Computed values

HSE run on an O vacancy near the interface of amorphous HfO2 on amorphous InGaZnO4, 6.7 Å into the amorphous InGaZnO4 from interface 2, total charge +2, reaction: H in the O vacancy + H on a nearby anion → the vacancy + H2 (remark: one path at one site in one model; the reactants have a lower arrangement; not checked against measurements) finished: energy barrier from the initial state to the transition state = 1.26 eV, reaction energy, ΔE = 1.24 eV
HSE run on O vacancy near the interface of amorphous Al2O3 on cubic bixbyite In2O3(001), 7.3 Å into the bixbyite In2O3 from interface 1, total charge +2, reaction: H in the O vacancy + H on a nearby anion → the vacancy + H2 (remark: one path at one site in one model; may include a change elsewhere in the stack; not checked against measurements) finished: energy barrier from the initial state to the transition state = 0.80 eV, energy of the transition state relative to the final state = 0.07 eV, reaction energy, ΔE = 0.73 eV
HISS run on Si dangling bond with two N and one O back bonds near the Si(001)/Si4O5N2 interface, 4.1 Å into the amorphous Si4O5N2 from interface 1, total charge 0, reaction: Si• + HCl → Si-Cl + H (remark: one path at one site in one model; the released atom ends up bonded, not free; not checked against measurements) finished: energy barrier from the initial state to the transition state = 0.09 eV
HISS run on vacant O site near the boundary between Al2O3 and GaN(0001), 4.7 Å into the amorphous Al2O3 from interface 2, the N face, (000-1), of GaN against Al2O3, total charge +1, reaction: H in the O vacancy → the vacancy + H on a nearby anion (remark: one path at one site in one model; not checked against measurements) finished: energy barrier from the initial state to the transition state = 3.41 eV, energy of the transition state relative to the final state = 0.31 eV, reaction energy, ΔE = 3.10 eV
HSE run on trivalent Si center back-bonded to two Si atoms and one O atom near the interface of Si(001)/SiO2/HfO2, 0.6 Å into the Si from interface 1, the upper (001) face of Si against SiO2, total charge 0, reaction: Si-H + HCl → Si-Cl + H2 (remark: one path at one site in one model; not checked against measurements) finished: energy barrier from the initial state to the transition state = 2.59 eV
HISS run on oxygen vacancy (V_O) close to the interface between amorphous HfO2 and amorphous InGaZn4O7, 1.8 Å into the amorphous HfO2 from interface 2, total charge +2, reaction: H in the O vacancy + H on a nearby anion → the vacancy + H2 (remark: one path at one site in one model; not checked against measurements) finished: energy barrier from the initial state to the transition state = 1.18 eV
HSE run on a regular Si-Si bond near the interface of nitrided SiO2 on Si(001), 1.2 Å into the Si from interface 1, total charge 0, reaction: Si-Si + HCl → Si-Cl + H-Si (remark: one path at one site in one model; a route with other bond changes is lower; more than one step, with one saddle converged; not checked against measurements) finished: energy barrier from the initial state to the transition state = 1.81 eV, energy of the transition state relative to the final state = 1.73 eV
HSE run on vacant O site near the boundary between Al2SiO5 and GaN(0001), 5.0 Å into the amorphous Al2SiO5 from interface 1, the Ga face, (0001), of GaN against Al2SiO5, total charge +1, reaction: H in the O vacancy → the vacancy + H on a nearby anion (remark: one path at one site in one model; not checked against measurements) finished: energy barrier from the initial state to the transition state = 2.39 eV
r²SCAN run on regular Si-Si bond near the interface of SiO2 on relaxed Si0.25Ge0.75(001), 0.7 Å into the Si0.25Ge0.75 from interface 2, total charge 0, reaction: Si-Si + H2 → Si-H + H-Si (remark: one path at one site in one model; a route with other bond changes is lower; not checked against measurements) finished: energy barrier from the initial state to the transition state = 1.57 eV, energy of the transition state relative to the final state = 1.96 eV
HISS run on threefold-coordinated Si with a dangling bond and three Si neighbours near the interface of SiO2 with Si0.75Ge0.25(001) pseudomorphically strained to Si, 0.8 Å into the Si0.75Ge0.25 from interface 2, total charge 0, reaction: Si• + H2 → Si-H + H (remark: one path at one site in one model; the released atom ends up bonded, not free; an end point may not be fully relaxed; the same calculation in HSE06 missed its lab check) finished: energy barrier from the initial state to the transition state = 1.18 eV
r²SCAN run on an O vacancy near the interface of amorphous HfO2 on amorphous Al2O3, 0.9 Å into the amorphous Al2O3 from interface 1, total charge 0, reaction: the O vacancy + H2 → 2 H on its cations (remark: one path at one site in one model; not checked against measurements) finished: energy barrier from the initial state to the transition state = 0.15 eV
r²SCAN run on a regular Si-O bond near the interface of amorphous SiO2 on amorphous InGaZnO4, 0.4 Å into the amorphous InGaZnO4 from interface 1, total charge 0, reaction: Si-O + H2S → Si-SH + H-O (remark: one path at one site in one model; not checked against measurements) finished: energy barrier from the initial state to the transition state = 3.62 eV, energy of the transition state relative to the final state = 2.17 eV, reaction energy, ΔE = 1.45 eV
LC-ωPBE run on near-interface N dangling bond back-bonded to two Si and one Al for Si3N4 on polar Al0.25Ga0.75N faces, 1.2 Å into the amorphous Si3N4 from interface 1, the metal face, (0001), of Al0.25Ga0.75N against Si3N4, total charge 0, reaction: N• + H2 → N-H + H (remark: one path at one site in one model; the released atom ends up bonded, not free; an end point may not be fully relaxed; the start is hardly a minimum; more than one step, with one saddle converged; no saddle lies above both ends; not checked against measurements) finished: energy barrier from the initial state to the transition state = 0.00 eV
HSE run on dangling bond of C3≡Si• type near the SiO2/4H-SiC(11-20) interface, 0.8 Å into the 4H-SiC from interface 2, total charge 0, reaction: Si• + H2 → Si-H + H (remark: one path at one site in one model; the H2 is bound to the site; this method missed its lab check) finished: energy barrier from the initial state to the transition state = 0.09 eV, energy of the transition state relative to the final state = 0.05 eV, reaction energy, ΔE = 0.04 eV
HISS run on regular O atom near the a-Al2O3/a-In3GaZn2O8 interface, 3.2 Å into the amorphous Al2O3 from interface 1, total charge +1, reaction: O-H → H on another O, sought towards the channel's middle (remark: one path at one site in one model; an end point may not be fully relaxed; not checked against measurements) finished: energy barrier from the initial state to the transition state = 0.51 eV, energy of the transition state relative to the final state = 0.20 eV, reaction energy, ΔE = 0.31 eV
HISS run on an O vacancy near the interface of amorphous HfO2 on amorphous In2O3, 1.0 Å into the amorphous HfO2 from interface 1, total charge +2, reaction: among the atoms of H in the O vacancy + H on a nearby anion, a step that breaks In-H, Hf-H and O-H and forms In-H, Hf-H and O-H (remark: one path at one site in one model; a more direct path may be much lower; not checked against measurements) finished: energy barrier from the initial state to the transition state = 1.82 eV, energy of the transition state relative to the final state = 1.82 eV
HSE run on SiO2 on Si0.5Ge0.5(001) coherently strained to Si, Si dangling bond (backed by two Si and one Ge, a centre of the Pb family) near the interface, 0.9 Å into the Si0.5Ge0.5 from interface 1, total charge +1, reaction: Si-H + H in a bond of the channel → bare Si + H2 (remark: one path at one site in one model; this method missed its lab check) finished: energy barrier from the initial state to the transition state = 1.34 eV, energy of the transition state relative to the final state = 0.75 eV, reaction energy, ΔE = 0.60 eV
RPBE run on O vacancy near the interface of monoclinic HfO2(001) on amorphous SiO2, 6.0 Å into the amorphous SiO2 from interface 1, total charge 0, reaction: Si-Si + H2 → Si-H + H-Si (remark: one path at one site in one model; an end point may not be fully relaxed; the path dips below its start; the reactants have a lower arrangement; not checked against measurements) finished: energy barrier from the initial state to the transition state = 2.42 eV, reaction energy, ΔE = 0.03 eV
r2SCAN+rVV10 run on As dangling bond (back-bonded to two Ga) near the Al2O3/As-terminated GaAs(001) interface, 0.7 Å into the GaAs from interface 1, the upper As-terminated (001) face of GaAs against Al2O3, total charge 0, reaction: among the atoms of As• + HF, a step that breaks As-As, O-Al and F-H and forms As-H, As-As and Al-F (remark: one path at one site in one model; a more direct path may be much lower; may include a change elsewhere in the stack; the start was held apart, and is no minimum; not checked against measurements) finished: energy barrier from the initial state to the transition state = 0.27 eV
HSE run on Si DB backed by three N atoms near the interface of Si3N4 with the polar faces of GaN, 5.1 Å into the amorphous Si3N4 from interface 2, the N face, (000-1), of GaN against Si3N4, total charge +1, reaction: Si-H + H on an anion → bare Si + H2 (remark: one path at one site in one model; the H2 is bound to the site; not checked against measurements) finished: energy barrier from the initial state to the transition state = 2.10 eV, energy of the transition state relative to the final state = 0.08 eV, reaction energy, ΔE = 2.02 eV
r²SCAN run on regular Si-O bond near the interface of orthorhombic Hf0.5Zr0.5O2(100) on amorphous SiO2, 0.6 Å into the amorphous SiO2 from interface 1, total charge 0, reaction: among the atoms of Si-O + HF, a step that breaks Hf-O, Hf-O, Si-O, Si-F and O-H and forms Hf-O, Hf-O, Si-F, Si-O and O-H (remark: one path at one site in one model; a more direct path may be much lower; may include a change elsewhere in the stack; more than one step, with one saddle converged; not checked against measurements) finished: energy barrier from the initial state to the transition state = 2.10 eV, energy of the transition state relative to the final state = 0.16 eV
r²SCAN run on an In dangling bond (backed by two P and one O) near the interface of Al2O3 on In-terminated InP(001), 0.5 Å into the InP from interface 1, the upper cation-terminated (001) face of InP against Al2O3, total charge +1, reaction: In-H + H in a bond of the channel → bare In + H2 (remark: one path at one site in one model; the bonds that change differ from those named; an end point may not be fully relaxed; the path dips below its start; not checked against measurements) finished: energy barrier from the initial state to the transition state = 1.16 eV, reaction energy, ΔE = 0.06 eV
r²SCAN run on an O vacancy near the interface of amorphous HfO2 on amorphous InGa3Zn2O8, 0.1 Å into the amorphous HfO2 from interface 2, total charge +2, reaction: H in the O vacancy + H on a nearby anion → the vacancy + H2 (remark: one path at one site in one model; the reactants have a lower arrangement; not checked against measurements) finished: energy barrier from the initial state to the transition state = 0.67 eV, reaction energy, ΔE = 0.45 eV
HSE run on oxygen vacancy (V_O) close to the interface between amorphous ZrO2 and amorphous Al2O3, 0.1 Å into the amorphous Al2O3 from interface 1, total charge +1, reaction: H in the O vacancy → the vacancy + H on a nearby anion (remark: one path at one site in one model; an end point may not be fully relaxed; the reactants have a lower arrangement; not checked against measurements) finished: energy barrier from the initial state to the transition state = 2.02 eV, reaction energy, ΔE = 1.36 eV
HISS run on a Si dangling bond (backed by two N and one O) near the interface of Si2N2O on Si(001), 3.4 Å into the amorphous Si2N2O from interface 2, total charge +1, reaction: Si-H + H on an anion → bare Si + H2 (remark: one path at one site in one model; the bonds that change differ from those named; the reactants have a lower arrangement; not checked against measurements) finished: energy barrier from the initial state to the transition state = 0.64 eV, reaction energy, ΔE = -0.29 eV
r2SCAN+rVV10 run on non-defect Zn-O bond near the interface of a-InGa3Zn2O8 covered by a-Al2O3, 0.5 Å into the amorphous InGa3Zn2O8 from interface 2, total charge 0, reaction: Zn-O + H2 → Zn-H + H-O (remark: one path at one site in one model; the H2 is bound to the site; the start is hardly a minimum; not checked against measurements) finished: energy barrier from the initial state to the transition state = 0.01 eV, reaction energy, ΔE = -0.14 eV
HISS run on near-interface Si dangling bond with one Ge and two Si back-bonds under HfO2/SiO2 on Si-strained Si0.75Ge0.25(001), 0.4 Å into the Si0.75Ge0.25 from interface 1, the upper (001) face of Si0.75Ge0.25 against SiO2, total charge 0, reaction: Si-H → bare Si + H on a nearby anion (remark: one path at one site in one model; the same calculation in HSE06 missed its lab check) finished: energy barrier from the initial state to the transition state = 2.87 eV, energy of the transition state relative to the final state = 0.49 eV, reaction energy, ΔE = 2.38 eV